DFT results

1. rhombohedral MnIn2SnO6 (manganese indium tin oxide) (space group R3, no. 146), neutral manganese self-interstitial, 40-atom host supercell: HSE06 DOS within ~0.4 eV of EF 0.055 states/eV per atom, electron spin polarization in an energy window around EF -16.84 %, total magnetic moment per cell 24.55 μB, maximum local spin moment 4.327 μB
2. tetragonal V-W compound V3W5 (space group P4/mmm, no. 123), neutral vanadium antisite on the tungsten site (next to 5 V and 9 W), 32-atom host supercell: r²SCAN DOS within ~0.4 eV of EF 0.668 states/eV per atom
3. tetragonal Hf-Ir-Al compound HfIrAl5 (space group P4/mmm, no. 123), titanium-on-hafnium substitution, 1 of 4 replaced: r²SCAN DOS within ~0.4 eV of EF 0.327 states/eV per atom
4. KEuSiS4 (space group P21/m), Ga substituting for Si, 1 in 4: HSE06 (remark: doubtful: the run may have ended in a false, metastable or unconverged electronic or spin state) DOS within ~0.4 eV of EF 0.204 states/eV per atom, electron spin polarization in an energy window around EF 83.39 %
5. tetragonal Ca2RhAgN (calcium rhodium silver nitride) (space group P4/mmm, no. 123), zirconium-on-calcium substitution, 1 of 12 replaced: r2SCAN+D3(BJ)-ATM DOS within ~0.4 eV of EF 0.378 states/eV per atom
6. tetragonal Nb-Ru-Ir compound Nb2RuIr9 (space group P4/mmm, no. 123), neutral ruthenium antisite on the niobium site, 48-atom host supercell: PBEsol DOS within ~0.4 eV of EF 0.769 states/eV per atom
7. cubic Ti-Ni compound Ti2Ni (space group Fd-3m, no. 227), germanium-on-nickel substitution, 1 of 8 replaced: PBEsol DOS within ~0.4 eV of EF 1.355 states/eV per atom
8. perovskite Ti3AlC, niobium-on-titanium substitution, 1 of 24 replaced: HSE06 DOS within ~0.4 eV of EF 0.457 states/eV per atom
9. BaCu (space group R-3m): PBEsol+D3(BJ) (remark: doubtful: the average over energy may be far from the value at the Fermi level itself, and can even change the other way) DOS within ~0.4 eV of EF 0.780 states/eV per atom
10. Ti4ZnInN2 (space group P-6m2): HSE06 DOS within ~0.4 eV of EF 0.330 states/eV per atom
11. tetragonal RhNiSi2 (rhodium nickel silicide) (space group P4mm, no. 99), platinum-on-nickel substitution, 1 of 8 replaced: HSE06 DOS within ~0.4 eV of EF 0.241 states/eV per atom
12. Zr2Nb3Fe (space group R-3m), Sc substituting for Nb, 8.33% Sc: r²SCAN DOS within ~0.4 eV of EF 0.854 states/eV per atom
13. VW2 (space group I4/mmm), Mn substituting for V, 1 in 9: HSE06 DOS within ~0.4 eV of EF 0.327 states/eV per atom
14. tetragonal Ti-Mo-Ru compound Ti4MoRu3 (space group P4/mmm, no. 123): r2SCAN+rVV10 DOS within ~0.4 eV of EF 0.540 states/eV per atom
15. tetragonal Ir-In-Al compound Ir5InAl4 (space group P4/mmm, no. 123): r²SCAN DOS within ~0.4 eV of EF 0.210 states/eV per atom
16. orthorhombic Ta6NbN7 (tantalum niobium nitride) (space group Amm2, no. 38), neutral nitrogen self-interstitial, 28-atom host supercell: vdW-DF DOS within ~0.4 eV of EF 0.165 states/eV per atom
17. monoclinic Nb-Pt compound NbPt7 (space group C2/m, no. 12), neutral niobium antisite on the platinum site (next to 12 Pt), 32-atom host supercell: optB88-vdW DOS within ~0.4 eV of EF 0.725 states/eV per atom
18. NiSi2 (space group Fm-3m), Ag substituting for Si, 1 in 16: HSE06 DOS within ~0.4 eV of EF 0.167 states/eV per atom
19. trigonal HfMoN (hafnium molybdenum nitride) (space group P3m1, no. 156), neutral missing molybdenum atom, 27-atom host supercell: r²SCAN DOS within ~0.4 eV of EF 0.365 states/eV per atom
20. Mg2La3In (space group C2/m): SCAN+rVV10 DOS within ~0.4 eV of EF 0.923 states/eV per atom
21. hexagonal Laves phase NbCr2: r²SCAN DOS within ~0.4 eV of EF 1.001 states/eV per atom
22. 4H(a)-TaSe2, rhenium-on-tantalum substitution (site 3 of 3), 1 of 12 replaced: HSE06+D3(BJ) DOS within ~0.4 eV of EF 0.493 states/eV per atom
23. FeRh2Pt (space group P4/mmm): LDA (VWN) DOS within ~0.4 eV of EF 1.087 states/eV per atom, electron spin polarization in an energy window around EF 4.24 %, maximum local spin moment 3.067 μB
24. cubic Hf-Au-In compound HfAu2In (space group Fm-3m, no. 225), magnesium-on-indium substitution, 1 of 8 replaced: PBEsol DOS within ~0.4 eV of EF 0.288 states/eV per atom
25. monoclinic Ti-Nb-Al compound Ti4NbAl5 (space group Cm, no. 8), silicon-on-aluminum substitution (next to 6 Al, 2 Nb and 4 Ti), 1 of 15 replaced: HISS DOS within ~0.4 eV of EF 0.458 states/eV per atom
26. Y5InAl4 (space group P4/mmm), neutral Al vacancy (site 1 of 2), 40-atom cell: MS0 DOS within ~0.4 eV of EF 0.436 states/eV per atom
27. tetragonal Ta2Se (tantalum selenide) (space group P4/nmm, no. 129): LDA DOS within ~0.4 eV of EF 0.602 states/eV per atom
28. monoclinic S5 Se1 Ta1 W2 (space group Cm, no. 8), phosphorus-on-sulfur substitution (site 3 of 3), with 20% phosphorus: BEEF-vdW DOS within ~0.4 eV of EF 0.565 states/eV per atom
29. monoclinic Hf7TiC8 (hafnium titanium carbide) (space group C2/m, no. 12), neutral titanium antisite on the hafnium site (site 1 of 4), 32-atom host supercell: r2SCAN+SOC DOS within ~0.4 eV of EF 0.129 states/eV per atom
30. TiGa6 (space group P63/mmc), Nb substituting for Ti, 1 in 6: r²SCAN DOS within ~0.4 eV of EF 0.383 states/eV per atom
31. orthorhombic Hf-Ru-Sn compound Hf5Ru6Sn (space group Immm, no. 71): PBEsol DOS within ~0.4 eV of EF 0.211 states/eV per atom
32. trigonal La3Bi2S (lanthanum bismuth sulfide) (space group P-3m1, no. 164), carbon-on-sulfur substitution, 1 of 4 replaced: PBEsol DOS within ~0.4 eV of EF 0.353 states/eV per atom